Simulation summary

Calculations on Bi2Ge2S5 (#160) with rVV10 yield a formation energy of -0.4 eV/atom.